Calculated properties

Compound & Symmetry & Method & E$_f$ [eV per atom] \\
\hline
RuCoNi2Si8 & P4/mmm & BLYP & -0.16 \\